First-principles data

- Al<sub>2</sub>Zr<sub>2</sub>Si<sub>2</sub>C<sub>5</sub> (R-3m, rhombohedral), B<sub>C</sub> defect (4-fold site), site fraction 1/15: DFT (r2SCAN) near-Fermi-level density of states (DOS, window half-width ≈ 0.4 eV) 0.108 states/eV per atom
- potassium chromium sulfide (KCrS<sub>2</sub>) (P-3m1, trigonal), (11-20) face, 7.2 Å thick: hybrid DFT (HSE06) electron affinity 2.93 eV
- AuCu2SiS4 (I-42m), neutral Au vacancy, 32-atom cell: hybrid DFT (HSE06) (remark: doubtful: the average over energy may be far from the value at the Fermi level itself, and can even change the other way) near-Fermi-level density of states (DOS, window half-width ≈ 0.4 eV) 0.460 states/eV per atom
- SrLaIn intermetallic (P6<sub>3</sub>/mmc, hexagonal), (10-10) face, 9.7 Å thick: DFT (r2SCAN) surface formation energy 1.03 J/m²
- titanium ruthenium phosphide (TiRuP) (P-62m, hexagonal), (10-10) face, 5.4 Å thick: DFT (PBEsol) near-Fermi-level density of states (DOS, window half-width ≈ 0.2 eV) 1.055 states/eV per atom
- LaAu<sub>4</sub>AgGa<sub>2</sub> intermetallic (R-3m, rhombohedral): hybrid DFT (HSE06) near-Fermi-level density of states (DOS, window half-width ≈ 0.2 eV) 0.296 states/eV per atom
- CsCl-type LuCd (Pm-3m), (110) surface, 15.3 Å film: r²SCAN+SOC electron work function 3.89 eV
- TiNi<sub>3</sub> intermetallic (I4/mmm, tetragonal), (100) face, 7.1 Å thick: TM near-Fermi-level density of states (DOS, window half-width ≈ 0.2 eV) 0.919 states/eV per atom
- TiFeNiAl (F-43m), neutral Fe vacancy, 32-atom cell, from the pure elements: DFT (r2SCAN) (remark: doubtful) formation energy 0.32 eV
- SrRu2O6 (P-31m), C substituting for O, 5.56% C: DFT (r2SCAN) (remark: doubtful: the cells may be in different spin or electronic states, so their differences needn't come from the stated change) calculated energy gap between occupied and unoccupied states 0.137 eV
- Ag<sub>4</sub>In<sub>5</sub> intermetallic (C2/m, monoclinic), (100) face, 5.0 Å thick: v2-sregTM near-Fermi-level density of states (DOS, window half-width ≈ 0.2 eV) 0.449 states/eV per atom
- GaAl4P4As (Imm2), (100) surface, 7.8 Å film: DFT (r2SCAN) VBM depth below vacuum 5.86 eV
- MnNi<sub>3</sub>Ga intermetallic (C2/c, monoclinic), (001) face, 8.2 Å thick: DFT (r2SCAN) calculated E<sub>g</sub> 0.00 eV
- Ru<sub>3</sub>Ni intermetallic (P-6m2, hexagonal): SevenNet-0 (machine-learned potential) elastic constant C<sub>44</sub> 45.11 GPa, ν<sub>H</sub> 0.413, longitudinal sound velocity v<sub>l</sub> (polycrystalline) 5.582 km/s, transverse wave speed c<sub>T</sub> in a polycrystalline solid 2.148 km/s, Θ<sub>D</sub> (elastic) 309.4 K
- La<sub>5</sub>Zn<sub>3</sub> intermetallic (P4/mmm, tetragonal): DFT (r2SCAN) lattice parameter along the a axis 3.833 angstrom, unit-cell edge length c 15.84 angstrom
- Zn<sub>2</sub>Ba<sub>2</sub>PAsO (Cm, monoclinic): SevenNet-l3i5 (machine-learned potential) Voigt–Reuss–Hill shear modulus 19.40 GPa, Young's modulus E in the Hill approximation 50.69 GPa, ν<sub>H</sub> 0.306, longitudinal sound velocity v<sub>l</sub> (polycrystalline) 3.558 km/s, transverse wave speed c<sub>T</sub> in a polycrystalline solid 1.880 km/s, Θ<sub>D</sub> (elastic) 220.7 K
- Li<sub>4</sub>HF<sub>3</sub> (Pm-3m, cubic), Cl<sub>F</sub> defect, site fraction 1/12: DFT (PBEsol) ΔE<sub>sub</sub> 3.28 eV
- SrGaBi (Pnma), (010) surface, 9.7 Å film: MACE-MPA-0 (machine-learned potential) surface formation energy 0.57 J/m²
- Ti2Pd2InSb (Fdd2), neutral Pd interstitial, 24-atom cell: DFT (r2SCAN) maximum atomic displacement in the host lattice 0.123 angstrom
- hafnium tin sulfide (HfSnS<sub>4</sub>) (C2/c, monoclinic), free-standing 2D crystal, N = 2 layers: r²SCAN+D3(BJ) electron band mass 0.45 m₀
- Fe<sub>3</sub>Co<sub>2</sub>Ni<sub>2</sub> intermetallic (R3m, rhombohedral): DFT (PBEsol) ΔE<sub>f</sub> 0.06 eV/atom
- InBi intermetallic (I4/m, tetragonal), (100) face, 12.0 Å thick: DFT (LDA) electron work function 4.23 eV
- Cu<sub>8</sub>In intermetallic (I4/mmm, tetragonal), (100) face, 3.9 Å thick: DFT (LDA) (remark: doubtful) electron work function 4.35 eV
- MnFe<sub>2</sub>Al intermetallic (I4/mmm, tetragonal): DFT (r2SCAN) largest on-site spin moment 2.605 μ_B
- EuFe2P2 (I4/mmm), neutral P vacancy, 25-atom cell: DFT (PBEsol) near-Fermi-level density of states (DOS, window half-width ≈ 0.4 eV) 1.613 states/eV per atom, spin polarisation in the vicinity of the Fermi level 48.60 %, cell spin magnetic moment 37.14 μ_B, largest on-site spin moment 6.628 μ_B
- Pt2BiSb (P-6m2), neutral Sb vacancy, 32-atom cell: DFT (r2SCAN) mean radial displacement of the defect's first coordination shell (positive outward) 0.127 angstrom, maximum atomic displacement in the host lattice 0.161 angstrom
- Sr<sub>3</sub>SeTe<sub>2</sub> (P-3m1, trigonal), neutral V<sub>Se</sub> defect, 24-atom supercell, referenced to the pure elements: DFT (r2SCAN) formation energy 5.18 eV
- AlB2-type YB<sub>2</sub>, K<sub>Y</sub> defect, site fraction 1/8: TM near-Fermi-level density of states (DOS, window half-width ≈ 0.4 eV) 0.355 states/eV per atom
- Na3SbO4 (P4122): HISS electron band mass 0.42 m₀
- strontium calcium zinc arsenide (SrCaZn<sub>2</sub>As<sub>3</sub>) (P-1, triclinic): optB86b-vdW calculated energy gap between occupied and unoccupied states 0.177 eV
- Sr<sub>3</sub>PdGa<sub>3</sub> intermetallic (P-1, triclinic), neutral V<sub>Ga</sub> defect (next to 2 Ga), 28-atom host supercell: DFT (r2SCAN) near-Fermi-level density of states (DOS, window half-width ≈ 0.4 eV) 0.662 states/eV per atom
- Fe<sub>6</sub>Co intermetallic (R-3m, rhombohedral), (0001) face, 17.0 Å thick: DFT (r2SCAN) near-Fermi-level density of states (DOS, window half-width ≈ 0.2 eV) 0.586 states/eV per atom, spin polarisation in the vicinity of the Fermi level -52.87 %, largest on-site spin moment 3.033 μ_B